A sheet of ZrS2 (+0.75% uniaxial strain along a shortest lattice vector) was studied in PBE (remark: without LO-TO splitting), where its maximum zone-center phonon frequency (no LO-TO splitting) equals 331 cm^-1.